Computed values

Calculations on SiH(NH₂)₃ + H₂O₂ → Si(OH)(NH₂)₃ + H₂O (in water) (purely implicit solvation in pure water, undissociated molecules at 1 M) with ωB97M-V/SMD//B3LYP-D4 (remark: checked against only a few measurements) yield a ΔG_rxn at 25 °C of -446.6 kJ mol⁻¹ and a reaction energy (electronic, no ZPE or thermal corrections) of -465.5 kJ mol⁻¹.
With PBE0-D3(BJ)/SMD//B3LYP-D4, we obtain for the formation of GaF(OH)₂(H₂O) and Sn(OH)₄ from HF and Sn(OH)₃(OGa(OH)₂(H₂O)) in an aqueous medium (purely implicit solvation in pure water, undissociated molecules at 1 M) (remark: checked against only a few measurements; the continuum hydrates HF too weakly) a ΔG_rxn at 25 °C of -39.5 kJ mol⁻¹.
Calculations on NH₃ + SiH₂(SiH₃)₂ → SiH₂(NH₂)(SiH₃) + SiH₄ (in water) (purely implicit solvation in pure water, undissociated molecules at 1 M) with ωB97M-V/C-PCM//B3LYP-D4 (remark: checked against only a few measurements) yield a ΔG_rxn at 25 °C of -32.5 kJ mol⁻¹.
With DLPNO-CCSD(T)/CBS//B3LYP-D4 plus ωB97M-V/SMD solvation, we obtain for H₂O₂ + Si(OH)₃(GeH₃) → H₂O + Si(OH)₃(OGeH₃) (in water) (purely implicit solvation in pure water, undissociated molecules at 1 M) (remark: checked against only a few measurements) a ΔG_rxn at 25 °C of -477.1 kJ mol⁻¹.
Calculations on HF + SiH(SiH₃)₃ → SiF(SiH₃)₃ + H₂ (in water) (purely implicit solvation in pure water, undissociated molecules at 1 M) with DLPNO-CCSD(T)/CBS//B3LYP-D4 plus ωB97M-V/SMD solvation (remark: checked against only a few measurements; the continuum hydrates HF too weakly) yield a ΔG_rxn at 25 °C of -62.2 kJ mol⁻¹.
With LC-ωPBE-D3(BJ)/SMD//B3LYP-D4, we obtain for SiF₂(NH₂)(NHSiH₃) + H₂O → SiH₃(NH₂) + SiF₂(OH)(NH₂) (in water) (purely implicit solvation in pure water, undissociated molecules at 1 M) (remark: checked against only a few measurements) a ΔG_rxn at 25 °C of -28.6 kJ mol⁻¹.
With PBE0-D3(BJ)/SMD//B3LYP-D4, we obtain for the formation of SiF(OH)₂(NH₂) and Si(OH)₄ from NH₃ and Si(OH)₃(OSiF(OH)₂) in an aqueous medium (purely implicit solvation in pure water, undissociated molecules at 1 M) (remark: checked against only a few measurements) a ΔG_rxn at 25 °C of 40.6 kJ mol⁻¹.
Calculations on the aqueous reaction HF + C3H12O2Si3 (SMILES O[Si]1(O)C[SiH2]C[SiH2]C1) → SiF(OH)2(CH2SiH2CH2SiH2CH3) (purely implicit solvation in pure water, undissociated molecules at 1 M) with PBE0-D3(BJ)/SMD//B3LYP-D4 (remark: checked against only a few measurements; the continuum hydrates HF too weakly) yield a ΔG_rxn at 25 °C of -102.5 kJ mol⁻¹.